Computed values

With LAK on r2SCAN geometries, we obtain for an O atom (bonded to 2 In and 2 Ga; to 1 In and 2 Ga without the defect; 2.50 Å from the defect) at interstitial H (charge -1; as H on metal; nearest metals Ga at 1.6 Å, In at 2.0 Å, Ga at 2.9 Å, Ga at 3.1 Å and Ga at 3.1 Å) in InGaZnO4 in a low-density amorphous state at 5.24 g/cm³ (remark: such values missed their lab check; a learned potential made the glass; usually not the lowest form at this charge) a ¹⁷O quadrupolar coupling constant C_Q of -1.91 MHz.

Calculations on an O atom (bonded to 4 In; 3.13 Å from the defect) at interstitial H (charge -1; as a hydroxyl; nearest metals Zn at 2.3 Å, In at 2.5 Å, In at 2.6 Å, In at 2.6 Å and In at 2.8 Å) in amorphous indium gallium zinc oxide with an atomic ratio of In:Ga:Zn = 4:1:1 with DFT (r2SCAN) (remark: such values missed their lab check; a learned potential made the glass; it may ionize in a larger cell; metals trap two of the electrons, and in HSE06 such forms are almost never as stable as charge +1) yield a ¹⁷O quadrupolar coupling constant C_Q of -1.76 MHz and an EFG asymmetry parameter η of 0.69.

With HSE06 on r2SCAN geometries, we obtain for an O atom (bonded to 4 Zn; 2.79 Å from the defect) at an O vacancy holding one H (charge -1; as H on metal; the missing O was bonded to 1 Ga and 3 Zn; nearest metals Zn at 1.4 Å, Zn at 1.9 Å, Zn at 2.0 Å, Ga at 2.3 Å and Zn at 3.3 Å) in Ga-Zn-O in the amorphous phase (Ga:Zn at. ratio 1:5) (remark: such values missed their lab check; a learned potential made the glass; it may ionize in a larger cell; metals trap two of the electrons, and in HSE06 such forms are almost never as stable as charge +1) a ¹⁷O quadrupolar coupling constant C_Q of 1.67 MHz.

Calculations on an O atom (bonded to 3 In and 1 Ga; to 3 In without the defect; 2.63 Å from the defect) at interstitial H (charge -1; as H on metal; nearest metals In at 1.8 Å, In at 2.1 Å, In at 2.8 Å, In at 2.8 Å and In at 2.8 Å) in amorphous indium gallium zinc oxide with an atomic ratio of In:Ga:Zn = 10:1:1 with DFT (r2SCAN) (remark: such values missed their lab check; a learned potential made the glass; usually not the lowest form at this charge) yield a ¹⁷O quadrupolar coupling constant C_Q of -1.88 MHz and an EFG asymmetry parameter η of 0.66.